Simulation summary

- short-circuited W(110)/Hf₀.₅Zr₀.₅O₂(001)/W(110) capacitor with a polar Pca2_1 film, 8 cation planes thick, ordered alloy, bcc W strained to fit the film, abrupt single-domain model, polarization counted from cubic fluorite, with W in place of all the outermost cations and 1 O added for each outermost cation at its top interface: r2SCAN+rVV10 (remark: not checked against measurements; such voltages were far off in lab checks, mostly with the wrong sign) internal bias voltage at zero displacement field (top minus bottom electron barrier height) 0.24 V
- short-circuited Mo(110)/Hf₀.₅Zr₀.₅O₂(001)/Mo(110) capacitor with a polar Pca2_1 film, 8 cation planes thick, ordered alloy, bcc Mo strained to fit the film, abrupt single-domain model, polarization counted from cubic fluorite, with V in place of all the outermost cations and 1/2 O added for each outermost cation at its top interface: r2SCAN+rVV10 (remark: not checked against measurements; sensitive to spin; such voltages were far off in lab checks, mostly with the wrong sign) internal bias voltage at zero displacement field (top minus bottom electron barrier height) 0.69 V
- ferroelectric orthorhombic (Pca2_1) Hf₀.₅Zr₀.₅O₂(111) sandwiched between short-circuited Ir(111) electrodes, 6 cation planes thick, ordered alloy, fcc Ir strained to fit the film, abrupt single-domain model, polarization counted from cubic fluorite, with 1/2 O added and 1/2 H added for each outermost cation at its top interface: TASK on r2SCAN+rVV10 geometries (remark: not checked against measurements; such voltages were far off in lab checks, mostly with the wrong sign) internal bias voltage at zero displacement field (top minus bottom electron barrier height) 0.50 V